[PBEsol] CdSnS2 (P63mc), (11-20) surface, 9.9 Å film: ionisation energy = 5.28 eV
[HISS] Y3Au2Ga (P4/mmm), (110) surface, 5.0 Å film (remark: doubtful: it includes the strain energy of another functional's geometry): E_surf = 1.13 J/m²